{"compound": "Ni5Al6O8(AsO4)4", "space_group": "C2/m", "method": "r²SCAN+U", "volume per atom [Å³/atom]": 10}
{"compound": "Sb₄Si₃O₁₂", "space_group": "I-43d, #220", "method": "r²SCAN+rVV10", "E_form [eV atom⁻¹]": -2.2}
{"compound": "SmNiGa", "space_group": "Pnma, #62", "method": "r2SCAN", "elastic shear modulus [GPa]": 23, "tensile modulus [GPa]": 63}
{"compound": "calcium yttrium aluminate", "space_group": "Aem2, #39", "method": "r2SCAN", "theoretical minimum vertical gap between the valence and conduction bands [eV]": 4.49}
{"compound": "BaLa₃S₄", "space_group": "P6₃/mmc, #194", "method": "r²SCAN+rVV10", "elastic shear modulus [GPa]": 38, "tensile modulus [GPa]": 97}
{"compound": "ZrTe₃O₈", "space_group": "Ia-3, #206", "method": "HSEsol", "theoretical E_g [eV]": 5.1}
{"compound": "K₂BiInS₄", "space_group": "P2/c, #13", "method": "r²SCAN+rVV10", "bulk modulus B [GPa]": 48}
{"compound": "Ti6ReO14", "space_group": "P-421m", "method": "r2SCAN", "magnetization M [Bohr magnetons per atom]": 0.0}